Computed values

r2SCAN+rVV10 gives WF$_{6}$ on hydroxyl-covered β-Ga$_{2}$O$_{3}$(010), terminal OH density 5.8 nm⁻², bridging OH density 5.8 nm⁻² (coverage 0.73 per nm², intact) (remark: at best metastable, as a reacted form is lower in r2SCAN+rVV10; a bond of the surface opens) a shortest bond from adsorbate F to surface Ga of 2.02 Å, a shortest bond from adsorbate W to surface O of 1.83 Å, a shortest hydrogen bond (O-H···F, from the surface's H to the acceptor) of 1.81 Å and a largest change in W-F bond length on adsorption of 0.245 Å.